Simulation summary

According to HSE06 on r2SCAN geometries, an O atom (bonded to 3 In at 2.14 to 2.18 Å) in amorphous In-Ga-Zn-O (In:Ga:Zn = 5:1:3) (defect-free, quenched sample 6) (remark: such values missed their lab check; a learned potential made the glass) has a ¹⁷O C_Q of 4.51 MHz.
According to HSE06 on r2SCAN+rVV10 geometries, polar orthorhombic (Pca2_1) HfO2, Y on 6.25% of cation sites, Gd on 6.25% of cation sites, compensating O vacancies on 3.12% of O sites (stress-free, one quasi-random Hf28Y2Gd2O62 cell) (remark: not checked against measurements; 4f levels left out) has a calculated E_g (counting any defect levels) of 5.34 eV.
At the r2SCAN+rVV10 level, the reaction F(g) → F(surface) on initially clean Si(111)-(2×2) adatom–rest-atom surface after adsorption of 1.3 F atoms per nm² (1.53 nm² cell) (remark: this method missed its lab check on metals) shows a mean ΔE_rxn from zero up to this coverage of -5.66 eV.
At the CCSD(T) with measured sublimation enthalpies level, the reaction 3 WOF4(g) + 3/4 (CH3)3CNH2(g) → W(s) + 2 WF6(g) + 3 CO(g) + 33/8 H2(g) + 3/8 N2(g) shows an enthalpy of reaction at 298 K of 5.92 eV.
According to optB88-vdW//rev-vdW-DF2, CH3 adsorbate on the Si-terminated (011) surface of IrSi (axis setting b < a < c) precovered with 8.9 Cl atoms per nm² (1.57 nm² cell) (remark: the same calculation in rev-vdW-DF2 missed its lab check on clean surfaces) has a ΔE_ads (negative for stable adsorption) of -1.92 eV and an E_ads − E_ads(clean surface), positive if weaker of 0.74 eV.
According to r2SCAN+rVV10, an O atom (in HO2; bonded to H and O) of reacted O2 (turned into HO2 (with H from the slab, on C)) on 4H-SiC(000-1) surface with each topmost C atom capped by one H atom (coverage 1.02 per nm²) (remark: other products may be lower) has an oxygen–hydrogen bond length of 0.97 Å, a length of the O–O bond of 1.51 Å and a height above the topmost non-hydrogen atom of the adsorbate-free surface of 2.2 Å.
At the PBEsol on r2SCAN geometries level, Ge_Ir in a-Ir45Ta55 (mean over sites) (remark: not checked against measurements; a learned potential made the glass; only 2 sites gave a value) shows a substitution energy with bulk Ge and bulk Ir as reference states of 0.56 eV.
According to r2SCAN meta-GGA, an O interstitial defect (O_i) in hexagonal niobium disilicide [P6222] (under 1 bar of O2, if no compound forms) (remark: not checked against measurements; beyond the dilute limit, so only a formal value) has a log₁₀ solubility of O (O/host atomic ratio) at 100 °C of 0.3.
According to HSE06 on r2SCAN geometries, an O atom (bonded to 2 Ga and 1 Zn; 3.37 Å from the defect) at interstitial H (charge -1; as a hydroxyl; nearest metals Ga at 2.4 Å, Ga at 2.5 Å, Zn at 2.8 Å, Ga at 2.9 Å and Ga at 3.0 Å) in Ga-Zn-O in the amorphous phase (Ga:Zn at. ratio 5:1) (remark: such values missed their lab check; a learned potential made the glass; metals trap two of the electrons; includes a lasting rearrangement of the glass) has a ¹⁷O C_Q of 5.91 MHz.
According to r2SCAN meta-GGA, an O vacancy (charge +2) in In-Zn-O in the amorphous phase (In:Zn at. ratio 1:5) (remark: not checked against measurements; a learned potential made the glass; without the cell's charged background, about 0.2 eV higher per unit of positive charge; with the core hole its sign may differ; some sites aren't minima in HSE06; some sites include a lasting rearrangement of the glass) has an initial-state O 1s binding energy shift (averaged over O atoms within 4 Å of the defect, relative to the same atoms in the defect-free structure, mean of 25 sites) of 0.18 eV, an initial-state O 1s binding energy shift (averaged over O atoms within 4 Å of the defect, relative to the same atoms in the defect-free structure, minimum of 25 sites) of -0.17 eV and a ΔBE(O 1s) (initial state, with defect minus without for the same atoms, mean over O at r ≤ 4 Å from the defect, max over 25 sites) of 0.37 eV.
According to r2SCAN+rVV10, a shorted capacitor of polar (Pca21) Hf0.5Zr0.5O2 (001) on Ti-ended TiN(111) and under Al(111) (8 cation planes thick, ordered alloy, rock-salt TiN and fcc Al strained to fit the film, abrupt single-domain model, polarization counted from cubic fluorite, polarized toward the top interface, planes counted from the interface that the polarization points away from) (remark: not checked against measurements; the top electrode is strained by up to 6.9%; an electrode reconstructed) has an avg. cation Bader charge, cation plane no. 7 of 2.67 e and an avg. cation Bader charge, cation plane no. 8 of 2.28 e.
At the r2SCAN meta-GGA level, an As vacancy near the interface of pseudomorphic In0.5Al0.5As on In0.5Ga0.5As(001) (0.7 Å into the In0.5Ga0.5As from interface 1, at a site bonded to 1 Al + 1 Ga + 2 In) (remark: one site in one model; the defect moves or rebonds away from this site; not converged with the cell's size; the same calculation in HSE06 missed its lab check) shows an effective electron correlation energy, U_eff, of the defect in charge state -2 of -0.06 eV.
According to r2SCAN meta-GGA, an In atom (bonded to 6 O; 3.20 Å from the defect) at interstitial H (charge +1; as a hydroxyl; nearest metals In at 2.5 Å, In at 2.6 Å, Ga at 2.6 Å, Zn at 2.7 Å and In at 2.7 Å) in amorphous In-Ga-Zn-O (In:Ga:Zn = 2:1:3) (remark: such values missed their lab check, which had only other elements; a learned potential made the glass) has a nuclear quadrupole interaction constant C_Q(¹¹⁵In) of -337 MHz and a quadrupole asymmetry parameter η of 0.78.
At the r2SCAN on HSE06 geometries level, the vacancy-Ga pair (v_O–Ga_Zr) in m-zirconia (charge 0, spin 1/2, on the O site with 3 Zr at a mean 2.09 Å, about C1 symmetry, nucleus: O with 3 Zr at 2.06 to 2.17 Å, 4.58 Å from the atom with the most spin) (remark: this charge is never the stable one; in a test radical the isotropic part was over 25% off the all-electron value) shows an isotropic ¹⁷O hyperfine constant A_iso of -15.0 MHz and an axial component of the ¹⁷O hyperfine tensor, (A∥ − A_iso)/2 of -5.22 MHz.
At the r2SCAN-D4/SMD//B3LYP-D4 level, Si-H bond oxidation by H2O2 in aqueous solution, SiH2(NH2)-H cluster model of hydrogen-rich nitride or polysilazane (3 further explicit waters, etchant at 1 mol/L, multistep oxidation) (remark: this method missed its lab check) shows a complexation free energy at 25 °C (reactant complex minus separated reactants) of 12.2 kJ/mol, a ΔG of the adduct intermediate with respect to the separate reactants at 25 °C of -28.8 kJ/mol, a relative Gibbs energy of TS2 at 25 °C (forming H–O, breaking Si–H and O–O, separated reactants = 0) of 17.7 kJ/mol and a product-complex free energy at 25 °C, referenced to the free reactants of -451.0 kJ/mol.
According to r2SCAN on HSE06 geometries, Tc on Al's site in wurtzite AlN [P63mc] (charge +2, spin 1, about C3v symmetry, nucleus: N with 4 Al at 1.88 to 1.96 Å, 2.92 Å from the atom with the most spin) (remark: in a test radical the isotropic part was over 25% off the all-electron value) has a ¹⁴N isotropic hyperfine coupling constant of -0.61 MHz and a dipolar hyperfine coupling T of ¹⁴N (A∥ = A_iso + 2T) of 0.10 MHz.
At the optB88-vdW//rev-vdW-DF2 level, the reaction TiCpCl3* → Ti(cyclo[CCHCHCHCH])Cl3* + H* on Al-terminated γ-TiAl(110) precovered with 7.3 Cl per nm² (1.37 nm² cell) (remark: the same calculation in rev-vdW-DF2 missed its lab check on clean surfaces' barriers; the surface itself rearranges; the layer rearranges into a lower form than its reference; counts from the reactant's rearranged layer; the top may be too high, as its layer is in a higher form than the reactant's; the search may have missed a lower arrangement of the layer; may include a further rebuilding of the surface; the layer is metastable) shows a forward barrier E_a,fwd, referenced to the adsorbed reactant of 1.41 eV.
According to r2SCAN+rVV10, the reaction O-H* + Sn(NMe2)4 → O-Sn(NMe2)3* + HNMe2 (first ligand exchange) on β-Ga2O3(010) with 5.8 terminal (μ1) OH and 5.8 bridging OH per nm² (1.37 nm² cell) (remark: this method missed its lab check on barriers; a lower path may exist; the path ends above the lowest product, and the step's own rise may be far lower) has an overall barrier for reaction and desorption, taken as the largest uphill energy difference from any earlier to any later state of 0.69 eV.
At the HISS level, a Si dangling bond (backed by three Si, a centre of the Pb family) near the interface of Si(001)/SiO2 interface (0.9 Å into the Si from interface 1, total charge 0, reaction: Si-H + HF → Si-F + H2) (remark: one path at one site in one model; not checked against measurements) shows an E_rel of the initial state (ref. charge-neutral passivated site alone and free HF) of 0.10 eV, a transition state (TS) energy with the non-interacting neutral passivated defect and HF gas molecule as the reference of 1.74 eV, a relative energy of the final state (zero = neutral passivated site alone + HF gas) of -0.68 eV and a reaction energy at infinite separation of reactants and products of -0.80 eV.
According to PBEsol ΔSCF on r2SCAN+rVV10 geometries, a surface N atom (bonded to 5 Ti, and to Si of the adsorbate; 0.2 Å above the adsorbate-free surface's top heavy atom) beside the adsorbed product of the step Si2H6 → SiH3* + SiH3* on bare TiN(100) (coverage 0.86 per nm²) (remark: its lab check passed, but had no case like this; the product may have lower forms) has a BE(N 1s) relative to the Fermi edge with single-line experimental calibration of 397.90 eV and a N 1s chemical shift referenced to the substrate's own N 1s line of 0.47 eV.
According to PBE0-D3(BJ)/SMD//B3LYP-D4, the aqueous cleavage of the Si-N bond of SiF2-NH in the ring SiF2NH(SiH2NH) (a cluster model of silicon nitride) by H3PO4 (3 further explicit waters, etchant at 1 mol/L, associative path) (remark: this method missed its lab check) has a complexation free energy at 25 °C (reactant complex minus separated reactants) of 24.1 kJ/mol, a ΔG of the first intermediate (adduct) vs. separated reactants at 25 °C of 19.6 kJ/mol, a relative Gibbs energy of TS2 (2 H transfers, 25 °C, separated reactants = 0) of 21.6 kJ/mol, a Gibbs free energy of the second intermediate (adduct) relative to the separated reactants at 25 °C of -59.0 kJ/mol, a ΔG(separated reactants → H-transfer TS3) at 25 °C of -44.1 kJ/mol and a Gibbs energy of the third reaction intermediate (adduct) minus the summed Gibbs energies of the individual reactants at 25 °C of -39.2 kJ/mol.
At the r2SCAN+rVV10 level, the 8-formula-unit SrZrO3 perovskite supercell with 1 Nb substituted for Zr and 1 N for O (lowest arrangement found, stress-free, space group P1, pseudocubic axes a ≤ b ≤ c) (remark: not checked against measurements; includes local shifts around the defects) shows a mean polar displacement Δ_Zr along a of 0.003 Å, a mean Zr polar displacement ⟨u_b⟩ of 0.001 Å and an average polar displacement of Zr along c of 0.018 Å.
At the RPBE//r2SCAN+rVV10 level, the reaction Te (adatom) + As (top layer) → Te (top layer) + As (adatom) (an adatom's exchange into the top layer) on clean GaAs (110) (1.35 nm² cell) (remark: not checked against measurements) shows an activation barrier of 0.77 eV and an activation energy for the back reaction of 0.64 eV.
According to r2SCAN ΔSCF on r2SCAN+rVV10 geometries, a surface O atom (bonded to 4 La; 0.7 Å below the adsorbate-free surface's top heavy atom) beside intact adsorbed hexafluoroacetylacetone (enol) on bare hexagonal La2O3(0001) surface (coverage 0.83 per nm²) (remark: its lab check passed, but had no case like this; a little less sure, as it converged slowly) has an O 1s core-level binding energy (CLBE, from the surface's pre-adsorption vacuum level, aligned to one measured peak) of 533.05 eV.
At the r2SCAN meta-GGA level, an H atom (neighbours In at 1.88 Å (which has 4 O), In at 1.98 Å (5 O); nearest O at 2.46 and 2.53 Å) at interstitial H (charge -1; as H on metal; nearest metals In at 1.9 Å, In at 2.0 Å, In at 2.6 Å, In at 3.2 Å and In at 3.5 Å) in In-Zn-O in the amorphous phase (In:Zn at. ratio 1:1) (remark: such values missed their lab check, which had only other elements; a learned potential made the glass; usually not the lowest form at this charge) shows a quadrupolar coupling C_Q(²H) of 0.036 MHz and a quadrupole asymmetry parameter η of 0.59.
According to rev-vdW-DF2, a bilayer of α-In2Se3-type In2Te3 (fourfold side down) in AbBcA CbBaC stacking (sites lettered from the bottom, anions in capitals) (remark: not checked against measurements; rough, as the gap is nearly or fully closed; a layer's own planes slip at some shifts, so it may keep its form only by symmetry; sensitive to the choice of valence shells) has an E_rel (reference: AbBcA BaAcB stacking) of -4.45 meV per unit cell and a vertical separation between the closest atomic planes of neighboring layers of 3.107 Å.
At the GGA-PBEsol level, interstitial O next to a vacancy of Al in Al2Sc [Fd-3m] (remark: not checked against measurements) shows a defect formation energy relative to the lowest-energy O site at the Al-rich limit where a native defect becomes spontaneous of 1.56 eV, a defect formation energy relative to the lowest-energy O site at the Sc-rich limit where a native defect becomes spontaneous of 0.61 eV and a defect formation energy relative to the lowest-energy O site, with chemical potentials halfway between their extremes of 1.08 eV.
At the HSE06 ΔSCF on r2SCAN+rVV10 geometries level, an F atom (in C4F6; bonded to C, and to Ti of the surface; F-C 1.32 Å, F-surface Ti 2.55 Å) of reacted hexafluorobutadiene (rearranged) on bare anatase TiO2(101) (coverage 0.86 per nm²) (remark: not checked against measurements; other products may be lower) shows a F 1s BE shift from gas-phase C4F6 F bonded to C with a 1.35 Å F–C bond of 0.66 eV.
According to PBEsol on HSE06 geometries, the Y-Mg pair (Y_Al–Mg_Al) in α-alumina (charge +2, spin 3/2, about C1 symmetry, nucleus: Y with 8 O at 2.07 to 3.00 Å, part of the defect, 3.05 Å from the atom with the most spin) (remark: the isotropic part lacks core polarization) has a ⁸⁹Y Fermi contact coupling a_iso of -5.53 MHz and an anisotropic ⁸⁹Y hyperfine parameter b (A∥ = a + 2b) of -1.62 MHz.
According to rev-vdW-DF2, monolayer PtSe2 on a polar monolayer of CuBiP2Se6 (√3×√3 on 1×1 cells, rotated by 30°, the polar layer strained to fit, as the polar layer's dipole switches from away from PtSe2 to toward it) (remark: not checked against measurements) has an electrostatic potential step change, top minus bottom vacuum of 0.522 V and a change in the mean on-site electrostatic potential of PtSe2 referenced to that of the polar layer of 0.216 V.
According to HSE06 on r2SCAN geometries, an O atom (bonded to 1 In and 3 Zn; 3.57 Å from the defect) at interstitial H (charge -1; as a hydroxyl; nearest metals Zn at 2.4 Å, Zn at 2.9 Å, In at 2.9 Å, Zn at 2.9 Å and In at 3.0 Å) in In-Zn-O in the amorphous phase (In:Zn at. ratio 1:3) (remark: such values missed their lab check; a learned potential made the glass; it may ionize in a larger cell; metals trap two of the electrons, and in HSE06 such forms are almost never as stable as charge +1; includes a lasting rearrangement of the glass) has a ¹⁷O C_Q of -1.81 MHz.
At the HSE06 hybrid DFT level, C on Ga's site with added H near the interface of Si3N4 on the polar faces of GaN (3.7 Å into the GaN from interface 1, the Ga face, (0001), of GaN against Si3N4) (remark: one site in one model; the passivant doesn't stay bonded at the defect) shows a total spin moment in charge state +1 of 1 μ_B and a Hirshfeld spin moment of the C atom carrying the most spin, charge state +1 of 0.48 μ_B.